Simulation summary

| crystal | symmetry | method | states at the Fermi level [per eV per atom] |
|---|---|---|---|
| Mn2Co2IrPtGa2 | P-4m2 | r2SCAN | 0.33 |
| YSi | P21/m, monoclinic | r2SCAN | 0.45 |
| BaCrC | P4/nmm, tetragonal | r²SCAN+rVV10 | 0.44 |
| Hf2NbMn | P4/mmm | r2SCAN | 1.12 |